MnCr2TaO8 in Cmmm by DFT-r2SCAN (remark: not the ground state) -> enthalpy of formation -2.43 eV atom⁻¹
HfTiFeIr in F-43m by DFT-r2SCAN (remark: doubtful: it includes the strain energy of another functional's geometry) -> enthalpy of formation -0.66 eV atom⁻¹
LuSc3H4O4Se4 in Cm by DFT-PBEsol -> enthalpy of formation -1.90 eV atom⁻¹
WFePt2 in P4/mmm by DFT-PBEsol -> enthalpy of formation -0.23 eV atom⁻¹
Ti2InS in R3m by DFT-PBEsol -> enthalpy of formation -0.90 eV atom⁻¹
HfWN in P3m1 by PET-OMat-S (machine-learned potential) -> enthalpy of formation -0.71 eV atom⁻¹
TaW4Mo in P21/m by MACE-MPA-0 (machine-learned potential) -> enthalpy of formation -0.08 eV atom⁻¹
In2Te3 in P1 by OFR2 (remark: doubtful: it includes the strain energy of another functional's geometry) -> enthalpy of formation -0.31 eV atom⁻¹ [experiment: In2Te3 (F-43m): formation enthalpy = -47.4 kcal/mol (298 K, combustion calorimetry)]
PdNi4S8 in F-43m by DFT-PBEsol -> enthalpy of formation -0.37 eV atom⁻¹
BaCdBiF in P4/nmm by DFT-PBEsol -> enthalpy of formation -1.75 eV atom⁻¹
ScGeBiTe4 in R3m, 2D sheet, 1 layer by rev-vdW-DF2 -> enthalpy of formation -0.47 eV atom⁻¹
MgCu2GeO4 in I-4 by DFT-r2SCAN -> enthalpy of formation -1.52 eV atom⁻¹
MgCdCu3Si in P63mc by PBEsol+D3(BJ) (remark: doubtful: it includes the strain energy of another functional's geometry) -> enthalpy of formation -0.18 eV atom⁻¹
Ga4GeSb2Te in I-42m by r2SCAN+SOC (remark: doubtful: it includes the strain energy of another functional's geometry) -> enthalpy of formation -0.23 eV atom⁻¹
BaIrPtO6 in P312 by DFT (LDA) (remark: doubtful: it includes the strain energy of another functional's geometry) -> enthalpy of formation -1.58 eV atom⁻¹
Ti2Sn3Se10 in C2/m, sheet, 1 layer by MS1 (remark: doubtful: it includes the strain energy of another functional's geometry) -> enthalpy of formation -0.62 eV atom⁻¹
Co5Pt4Ni4 in I4/m by DFT-PBEsol -> enthalpy of formation -0.06 eV atom⁻¹
Ba3YHf2O9 in P-3m1 by DFT-HSE06 -> enthalpy of formation -3.19 eV atom⁻¹
YNiGe2 in Cmcm by SOGGA (remark: doubtful: it includes the strain energy of another functional's geometry) -> enthalpy of formation -0.81 eV atom⁻¹
Ta10IrPd in P-1 by DFT-PBEsol -> enthalpy of formation -0.21 eV atom⁻¹
Sb5Se5S2 in C2/m by DFT-r2SCAN (remark: doubtful: it includes the strain energy of another functional's geometry) -> enthalpy of formation -0.18 eV atom⁻¹
MnFeAu4Pd3 in Cm by DFT-PBEsol -> enthalpy of formation -0.09 eV atom⁻¹
CaRu2C2 in I4/mmm by DFT-PBEsol -> enthalpy of formation 0.09 eV atom⁻¹
Sn2TiTe5Se in Cm by DFT-HSE06 (remark: doubtful: it includes the strain energy of another functional's geometry) -> enthalpy of formation -0.32 eV atom⁻¹